DFT results

r2SCAN predicts that Pb6SSe5 in C2/m has a formation energy from the elements of -0.68 eV per atom.
MACE-MPA-0 (machine-learned potential) gives NbRhAs2 in Pnma a formation energy from the elements of -0.55 eV per atom.
vdW-DF2 gives HgPtCl6 in C2/m (remark: doubtful: it includes the strain energy of another functional's geometry) a formation energy from the elements of -0.63 eV per atom.
TM predicts that Au4Cu in I4/m (remark: doubtful: it includes the strain energy of another functional's geometry) has a formation energy from the elements of 0.00 eV per atom.
HSE06 gives Co6Ni5 in P-1 (remark: doubtful: it includes the strain energy of another functional's geometry) a formation energy from the elements of -0.09 eV per atom.
r2SCAN gives zircon GdVO4 a formation energy from the elements of -3.25 eV per atom.
PET-OMat-S (machine-learned potential) gives Mn6Fe5Ge in Cmmm a formation energy from the elements of 0.02 eV per atom.
PBEsol gives Ba2SrZn in P4mm a formation energy from the elements of -0.06 eV per atom.
HSE06+D3(BJ) gives a sheet of MgV2Cl6 in C2/m (1 layer) (remark: not the ground state; doubtful: it includes the strain energy of another functional's geometry) a formation energy from the elements of -1.87 eV per atom.
PET-OMat-S (machine-learned potential) gives Ti4VGe3 in I4/mcm a formation energy from the elements of -0.65 eV per atom.
MACE-MPA-0 (machine-learned potential) predicts that Ba2Pt2In in C2/c has a formation energy from the elements of -0.72 eV per atom.
WC gives Sc2Hf2Co3 in R-3m (remark: doubtful: it includes the strain energy of another functional's geometry) a formation energy from the elements of -0.30 eV per atom.